formula, system, theory, remark, D(0 K) [eV]
the gas-phase dissociation PdCp(allyl)⁻ (rearranged) → Pd(allyl)⁻ (rearranged) + Cp, -, ωB97M-V//ωB97X-D3(BJ), not checked against measurements, 2.75
gas-phase dissociation Te(iPr)⁻ → Te + iPr⁻, -, ωB97M-V//ωB97X-D3(BJ), not checked against measurements, 4.07
gas-phase dissociation AlCpCl⁻ (rearranged) → AlCl⁻ + Cp, -, ωB97M-V//ωB97X-D3(BJ), not checked against measurements, 3.37
the gas-phase dissociation InF(NH2)⁻ → In(NH2) + F⁻, -, ωB97M-V//ωB97X-D3(BJ), not checked against measurements, 2.19
OH⁻ loss from Te(OH)2⁻ to form Te(OH) in the gas phase, -, ωB97M-V//ωB97X-D3(BJ), not checked against measurements, 2.10
gas-phase dissociation HfCl3(NHtBu)⁺ → HfCl2(NHtBu)⁺ (rearranged) + Cl, -, ωB97M-V//ωB97X-D3(BJ), not checked against measurements, 2.94
the gas-phase dissociation RuF2(OH)⁻ → RuF(OH) + F⁻, -, ωB97M-V//ωB97X-D3(BJ), not checked against measurements; a ground state's spin is unsure, 2.60
the gas-phase dissociation Pt(CO)3(NH3)⁺ → Pt(CO)3 + NH3⁺, -, ωB97M-V//ωB97X-D3(BJ), not checked against measurements, 2.92
gas-phase dissociation SnH3(NEt2)⁺ → SnH2(NEt2) + H⁺, -, ωB97M-V//ωB97X-D3(BJ), not checked against measurements, 9.19
gas-phase dissociation Hacac⁺ → CH3C(OH)CHCO + CH3⁺, parent molecule: acetylacetone (enol), ωB97M-V//ωB97X-D3(BJ), not checked against measurements, 4.86
gas-phase dissociation InMe2(OSiMe3)⁺ → InMe(OSiMe3)⁺ + CH3, -, ωB97M-V//ωB97X-D3(BJ), not checked against measurements, 0.54
gas-phase dissociation BCl3(py)⁺ → BCl2(py) + Cl⁺, py: pyridine, ωB97M-V//ωB97X-D3(BJ), not checked against measurements, 7.28